[r2SCAN+rVV10] (1 -1 2)-oriented Zr₆VBr₁₁ surface (space group P-1, triclinic): E_surf = 0.20 J/m²